I transfer from Al(N(CH3)2)3I* to the Al-terminated γ-TiAl(110) surface to give Al(N(CH3)2)3* and I* by optB88-vdW//rev-vdW-DF2 (remark: this method puts whole depositions too far uphill) → reaction energy relative to isolated adsorbed species, without coadsorbate interactions -0.08 eV
interstitial oxygen in amorphous indium gallium oxide (In:Ga = 3:1), average over sites, Fermi energy at the conduction band bottom, with respect to ½O2 by DD-PBE0 (remark: a learned potential made the glass; not checked against measurements, and a related check on crystals missed) → defect formation energy E^f[X^q] for q = 0 0.94 eV, defect formation energy E^f[X^q] for q = -2 -0.93 eV
amorphous Ga2O3, O atom (bonded to 3 Ga; 3.81 Å from the defect) (the higher in shift of 2 such) at interstitial H (charge +1; as a hydroxyl; nearest metals Ga at 2.3 Å, Ga at 2.4 Å, Ga at 2.5 Å, Ga at 2.7 Å and Ga at 3.1 Å) by DFT (r2SCAN) (remark: not checked against measurements; a learned potential made the glass; without the cell's charged background, about 0.2 eV higher per unit of positive charge; with the core hole its sign may differ) → initial-state O 1s binding energy relative to the average for oxygen in the defect-free film 0.04 eV, O 1s binding energy shift in the initial-state approximation, relative to the same atom without the defect 0.09 eV
diamond (C), La(C) center, charge +1, defect conc. 1E20 cm-3, w/o free-carrier scattering by PBEsol (partly with r²SCAN force constants) + T-matrix and Boltzmann transport (remark: the same calculation in r2SCAN missed its lab check on dopants that give free carriers; from a small supercell, whose images affect the defect strongly) → reduction in lattice thermal conductivity at room temperature 84 %, increase in thermal resistivity at room temperature 2.3 m K/kW
Al [Fm-3m, cubic], W_Al-O_i pair, supercell with 108 lattice sites by RPBE on rescaled r²SCAN geometries (remark: not checked against measurements; takes r2SCAN's k-mesh correction, which is too large for this functional; may not be converged with the k-mesh) → maximum binding energy among the configurations examined (attraction positive) 0.085 eV
NH2 adsorbate on the clean (110) surface of tungsten, associative (non-dissociative) adsorption at 0.88 nm⁻² by r²SCAN+rVV10 (remark: at best metastable, as a reacted form is lower in r2SCAN+rVV10) → minimum N-W distance between adsorbate N and surface W 2.17 Å, maximum adsorption-induced N–H bond length change -0.011 Å
dissociative electron ionisation of an isolated Sc(NH2)2 molecule into Sc(NH2)⁺, neutral NH2 and 2 outgoing electrons by B2GP-PLYP-D3(BJ)//ωB97X-D3(BJ) (remark: not checked against measurements) → minimum energy thermochemically required for the reaction at 0 K 10.14 eV
amorphous In2O3, O atom (bonded to 4 In at 2.12 to 2.31 Å), defect-free, quenched sample 1 by LAK on r²SCAN geometries (remark: such values missed their lab check; a learned potential made the glass) → ¹⁷O quadrupole coupling C_Q (eQV_zz/h) 3.24 MHz